Computed values

ZnNiO3 in R-3 | r2SCAN+U | bulk modulus: 201 GPa
Lu2Sc2C3 in I213 | DFT-r2SCAN | bulk modulus: 97 GPa